Calculated properties

crystal; space group; system; functional; transition level above valence band (+1/0) [eV]; transition level below conduction band (+1/0) [eV]; transition level above valence band (0/-1) [eV]; transition level below conduction band (0/-1) [eV]
Sr6YAl(BO3)6; R-3; N on O's site, site 18f at 0.03 0.87 0.15; r²SCAN with HSE06 band edges; 0.88; 5.94; 2.90; 3.92